- amorphous InGaZnO4 slab bearing 6.9 OH per square nanometer of surface, band of the bend of OH bonded to Ga (the lower in wavenumber of 2 such; one mode per cell) at the reacting site after the step O-GaMe2* + H2O → O-GaMe(OH)* + CH4 (earlier: GaMe3 binds at O-H and loses Me as CH4), in-plane cell area of 1.2 nm²: PBEsol (remark: not checked against measurements; one small patch, and a learned potential made the glass; the product may have lower forms; rough, from few k-points) infrared intensity (per cell, summed over both in-plane directions) 120 km/mol
- pristine Ru(0001), band of the antisymmetric deformation of CH3 bonded to three Ru (2 modes per cell) at the reacting site after the step InMe3 → InMe2* + Me*, in-plane cell area of 1.0 nm²: rev-vdW-DF2 (remark: not checked against measurements; the product may have lower forms) infrared intensity (per cell, field normal to the surface) 0.0 km/mol